Computed values

Calculations on the gallium-fluorine pair (Ga<sub>Zr</sub>–F<sub>i</sub>) in monoclinic zirconia in #14 (q = -2, 3-fold coordinated O site, host O–Zr bond lengths 2.05–2.16 Å) with r²SCAN (remark: such values missed their lab check, which had only other elements) yield an initial-state chemical shift of the zirconium 3d binding energy for one atom 2.0 Å from the centre of the defect, referenced to the perfect lattice of -0.15 eV, an initial-state chemical shift of the zirconium 3d binding energy for one atom 2.1 Å from the centre of the defect, referenced to the perfect lattice of -0.26 eV, an initial-state chemical shift of the zirconium 3d binding energy for one atom 3.5 Å from the centre of the defect, referenced to the perfect lattice of -0.06 eV, an initial-state chemical shift of the zirconium 3d binding energy for one atom 3.9 Å from the centre of the defect, referenced to the perfect lattice of -0.27 eV and an initial-state chemical shift of the zirconium 3d binding energy for one atom 4.5 Å from the centre of the defect, referenced to the perfect lattice of -0.50 eV.